Computed values

rev-vdW-DF2 run on Ni(iPr-dad)2 adsorbed on Ni/Si-terminated NiSi(111) precovered with 0.6 iPr-dad per nm², 1.54 nm² cell, iPr-dad: 1,4-diisopropyl-1,4-diazabutadiene (remark: this method missed its lab check on clean surfaces; the layer rearranges into a higher form than its reference, and a lower one may exist) finished: adsorption energy ΔE_ads (exothermic negative) = -1.11 eV, shift in adsorption energy vs. the clean surface (positive if weaker) = 0.74 eV
r2SCAN+rVV10//rev-vdW-DF2 run on SiH4 on I-precovered Mo(110) (6.2 I/nm²), 1.12 nm² surface supercell (remark: the same calculation in rev-vdW-DF2 missed its lab check on clean surfaces; the layer rearranges into a higher form than its reference, and a lower one may exist; it may split as it lands) finished: adsorption energy ΔE_ads (exothermic negative) = -0.50 eV
vdW-DF2 run on N2 adsorbed on bare Ta(110), coverage 0.81 per nm², intact (remark: the same calculation in r2SCAN+rVV10 missed its lab check) finished: adsorbate binding energy E_b (more negative = stronger binding) = -2.13 eV
r2SCAN+rVV10 run on CH4 on bare tetragonal rutile GeO2(110), associative (non-dissociative) adsorption at 0.93 nm⁻² (remark: depends on the slab's thickness) finished: adsorbate binding energy E_b (more negative = stronger binding) = -0.30 eV